First-principles data

cleavage of the Ga–As bond by HF in water for the Ga(OH)<sub>2</sub>(H<sub>2</sub>O)-AsH<sub>2</sub> cluster model of GaAs, 3 further explicit waters, etchant at 1 mol/L, a path on which the metal first binds the new group
functional: PBE0-D3(BJ)/SMD//B3LYP-D4
remark: this method missed its lab check; includes the metal's uptake of water; the metal may hold too few waters
ΔG of the reactant complex vs. separated reactants (25 °C): -14.7 kJ mol⁻¹
ΔG of TS1 for Ga-F bond formation at 25 °C with respect to the separate reactants: 31.5 kJ mol⁻¹
G<sub>rel</sub> of the 1st intermediate (intact bond, new metal-bound group other than H2O, T = 25 °C, referenced to separated reactants): -32.9 kJ mol⁻¹
free energy of the hydrogen-transfer transition state TS2 with respect to the isolated reactants at 25 °C: 37.9 kJ mol⁻¹
second-intermediate free energy referenced to the free reactants (bond not yet broken, entering group other than water bonded to the metal, 25 °C): 4.8 kJ mol⁻¹
TS3 free energy vs. free reactants (Ga-As bond rupture, 25 °C): 7.0 kJ mol⁻¹

F⁻-mediated splitting of Ge(OH)<sub>3</sub>-OGeH<sub>3</sub> (GeO<sub>2</sub> model cluster) at its Ge–O bond under aqueous conditions, 3 further explicit waters, etchant at 1 mol/L, associative path
functional: PBE0-D3(BJ)/SMD//B3LYP-D4
remark: this method missed its lab check
ΔG of the reactant complex vs. separated reactants (25 °C): 16.3 kJ mol⁻¹
ΔG of TS1 for Ge-F bond formation at 25 °C with respect to the separate reactants: 36.6 kJ mol⁻¹
free energy of intermediate 1 (adduct) at 25 °C with respect to the separated reactants: 19.5 kJ mol⁻¹
Gibbs free energy of TS2 (2 H transfers) relative to the separated reactants at 25 °C: 69.9 kJ mol⁻¹
relative Gibbs energy of the adduct INT2 (25 °C, separated reactants as zero): 70.5 kJ mol⁻¹
TS3 free energy vs. free reactants (Ge-O bond rupture, 25 °C): 71.5 kJ mol⁻¹

the aqueous cleavage of the Si-N bond of Si(NH2)2F-NHSiH3 (a cluster model of silicon nitride) by HF, 6 further explicit waters, etchant at 1 mol/L, associative path
functional: PBE0-D3(BJ)/SMD//B3LYP-D4
remark: this method missed its lab check
ΔG of the reactant complex vs. separated reactants (25 °C): 10.6 kJ mol⁻¹
ΔG of TS1 for Si-F bond formation at 25 °C with respect to the separate reactants: 27.4 kJ mol⁻¹
free energy of intermediate 1 (adduct) at 25 °C with respect to the separated reactants: -34.9 kJ mol⁻¹
Gibbs free energy of TS2 (Si–O bond formation) relative to the separated reactants at 25 °C: 18.5 kJ mol⁻¹
relative Gibbs energy of the adduct INT2 (25 °C, separated reactants as zero): 3.3 kJ mol⁻¹
Gibbs energy ΔG at 25 °C of the third intermediate (an adduct) referenced to infinitely separated reactants: -15.9 kJ mol⁻¹

the aqueous cleavage of the B-O bond of B(OH)2-OSi(OH)3 (a cluster model of borosilicate glass) by HF with H3PO4, 3 further explicit waters, etchant at 1 mol/L, its parts already together, associative path
functional: PBE0-D3(BJ)/SMD//B3LYP-D4
remark: this method missed its lab check
ΔG of the reactant complex vs. separated reactants (25 °C): 14.8 kJ mol⁻¹
ΔG of TS1 for B-F bond formation at 25 °C with respect to the separate reactants: 38.1 kJ mol⁻¹
free energy of intermediate 1 (adduct) at 25 °C with respect to the separated reactants: 14.6 kJ mol⁻¹
free energy of the hydrogen-transfer transition state TS2 with respect to the isolated reactants at 25 °C: 22.3 kJ mol⁻¹
relative Gibbs energy of the adduct INT2 (25 °C, separated reactants as zero): 26.5 kJ mol⁻¹
TS3 free energy vs. free reactants (B-O bond rupture, 25 °C): 46.6 kJ mol⁻¹

the aqueous cleavage of the Si-N bond of Si(NH2)3-NHSi(NH2)3 (a cluster model of silicon nitride) by OH⁻, 3 further explicit waters, etchant at 1 mol/L, associative path
functional: ωB97M-V/SMD//B3LYP-D4
remark: this method missed its lab check
ΔG of the reactant complex vs. separated reactants (25 °C): 25.4 kJ mol⁻¹
ΔG of TS1 for Si-O bond formation at 25 °C with respect to the separate reactants: 72.2 kJ mol⁻¹
free energy of intermediate 1 (adduct) at 25 °C with respect to the separated reactants: 47.0 kJ mol⁻¹
relative Gibbs energy of the adduct INT2 (25 °C, separated reactants as zero): 21.4 kJ mol⁻¹
Gibbs free energy change at 25 °C from the isolated reactants to the third transition state (transfer of hydrogen): 58.2 kJ mol⁻¹
Gibbs energy ΔG at 25 °C of the third intermediate (an adduct) referenced to infinitely separated reactants: 57.8 kJ mol⁻¹

aqueous-phase H<sub>2</sub>O<sub>2</sub> oxidation of the Si(OH)<sub>3</sub>-SiH<sub>3</sub> cluster model of Si at its Si-Si bond, 1 further explicit water, etchant at 1 mol/L, multistep oxidation
functional: ωB97M-V/SMD//B3LYP-D4
remark: this method missed its lab check
ΔG of the reactant complex vs. separated reactants (25 °C): 23.4 kJ mol⁻¹
G(TS1) − ΣG(isolated reactants) at 25 °C (Si–O bond formation and 2 H transfers): 107.7 kJ mol⁻¹
G(adduct intermediate) − G(separated reactants) at 25 °C: 54.2 kJ mol⁻¹
Gibbs free energy of TS2 (Si–O formation, Si–Si and O–O cleavage, H transfer) relative to the separated reactants at 25 °C: 96.3 kJ mol⁻¹
ΔG of the product complex vs. separated reactants (25 °C): -532.9 kJ mol⁻¹

aqueous cleavage of the Si-O bond of Si(SiH3)3-OH (a cluster model of silicon) by F⁻, 3 further explicit waters, etchant at 1 mol/L, associative path
functional: LC-ωPBE-D3(BJ)/SMD//B3LYP-D4
remark: this method missed its lab check
ΔG of the reactant complex vs. separated reactants (25 °C): 21.9 kJ mol⁻¹
ΔG of TS1 for Si-F bond formation at 25 °C with respect to the separate reactants: 55.1 kJ mol⁻¹
G(adduct intermediate) − G(separated reactants) at 25 °C: 48.4 kJ mol⁻¹
Gibbs free energy of TS2 (Si–O bond cleavage with 2 H transfers) relative to the separated reactants at 25 °C: 87.4 kJ mol⁻¹
ΔG of the product complex vs. separated reactants (25 °C): 50.3 kJ mol⁻¹

the aqueous cleavage of the Si-Ge bond of SiH2(GeH3)-GeH3 (a cluster model of SiGe) by HO2⁻ (keeping its O-O bond), 3 further explicit waters, etchant at 1 mol/L, associative path
functional: LC-ωPBE-D3(BJ)/SMD//B3LYP-D4
remark: this method missed its lab check
ΔG of the reactant complex vs. separated reactants (25 °C): 19.7 kJ mol⁻¹
ΔG of TS1 for Si-O bond formation at 25 °C with respect to the separate reactants: 36.1 kJ mol⁻¹
free energy of intermediate 1 (adduct) at 25 °C with respect to the separated reactants: 30.5 kJ mol⁻¹
relative free energy of the bond-cleaved second intermediate bearing a new group on its center (25 °C, sum of isolated reactants set to zero): 54.0 kJ mol⁻¹
Gibbs free energy change at 25 °C from the isolated reactants to the third transition state (transfer of hydrogen): 53.2 kJ mol⁻¹
ΔG of the product complex vs. separated reactants (25 °C): -43.0 kJ mol⁻¹

aqueous cleavage of the Si-Si bond of Si(SiH3)(CH3)(OH)-SiH3 (a cluster model of silicon with carbon) by HF2⁻, 3 further explicit waters, etchant at 1 mol/L, associative path
functional: ωB97M-V/SMD//B3LYP-D4
remark: this method missed its lab check
ΔG of the reactant complex vs. separated reactants (25 °C): 18.3 kJ mol⁻¹
ΔG of TS1 for Si-F bond formation at 25 °C with respect to the separate reactants: 58.9 kJ mol⁻¹
free energy of intermediate 1 (adduct) at 25 °C with respect to the separated reactants: 46.2 kJ mol⁻¹
Gibbs free energy of TS2 (Si–Si bond cleavage) relative to the separated reactants at 25 °C: 63.3 kJ mol⁻¹
relative free energy of the bond-cleaved second intermediate bearing a new group on its center (25 °C, sum of isolated reactants set to zero): 45.4 kJ mol⁻¹
free energy of the third transition state (3 hydrogen transfers) relative to the isolated reactants at 25 °C: 50.2 kJ mol⁻¹

breaking of the Si-O bond in a cluster model of SiO<sub>2</sub>, Si(OSiH<sub>3</sub>)(OH)F-OSiH<sub>3</sub>, on reaction with HF<sub>2</sub>⁻ in the aqueous phase, 3 further explicit waters, etchant at 1 mol/L, associative path
functional: ωB97M-V/C-PCM//B3LYP-D4
remark: this method missed its lab check
ΔG of the reactant complex vs. separated reactants (25 °C): 18.0 kJ mol⁻¹
G(TS1) − ΣG(isolated reactants) at 25 °C (Si–F bond formation and 2 H transfers): 38.8 kJ mol⁻¹
G(adduct intermediate) − G(separated reactants) at 25 °C: 13.2 kJ mol⁻¹
free-energy change from the separated reactants to the second transition state (Si–O bond scission accompanied by hydrogen transfer) at 25 °C: 44.2 kJ mol⁻¹
ΔG of the product complex vs. separated reactants (25 °C): 0.9 kJ mol⁻¹

the aqueous cleavage of the Si-C bond of Si(CH2SiH3)(OH)2-CH2SiH3 (a cluster model of SiC or SiCO) by water, 3 further explicit waters, in pure water, direct path with no adduct
functional: DLPNO-CCSD(T)/CBS//B3LYP-D4 plus ωB97M-V/SMD solvation
remark: this method missed its lab check
ΔG of the reactant complex vs. separated reactants (25 °C): 12.8 kJ mol⁻¹
Gibbs energy of the transition state relative to the separated reactants (Si-O forms, Si-C breaks and 4 H transfers, 25 °C): 199.4 kJ/mol
ΔG of the product complex vs. separated reactants (25 °C): -66.5 kJ mol⁻¹

aqueous cleavage of the Si-H bond of Si(BH3⁻)(SiH3)(OH)-H (a cluster model of silicon with boron) by HF, 3 further explicit waters, etchant at 1 mol/L, associative path
functional: ωB97M-V/C-PCM//B3LYP-D4
remark: this method missed its lab check
ΔG of the reactant complex vs. separated reactants (25 °C): 16.0 kJ mol⁻¹
ΔG‡(TS1) vs. separated reactants (Si–F formation + H transfer, 25 °C): 92.8 kJ mol⁻¹
G(adduct intermediate) − G(separated reactants) at 25 °C: 89.9 kJ mol⁻¹
G(TS2) − G(separated reactants) for Si–H cleavage with 3 H transfers at 25 °C: 122.7 kJ mol⁻¹
ΔG of the product complex vs. separated reactants (25 °C): -85.3 kJ mol⁻¹